Computed values

Compound	Case	Method	Mean bond length from Co to the ligand's amine N [Å]	Mean bond length from Co to water [Å]	Number of hydrogen bonds donated to the outer waters	Number of hydrogen bonds accepted from the outer waters
aqueous [Co(C3H10N2)(H2O)4]²⁺	octahedral, quartet, ligand bound by 2 amine N; ligand, in any protonation state: 1,3-diaminopropane	B3LYP-D4/C-PCM with 12 explicit outer waters	2.131	2.179	9	3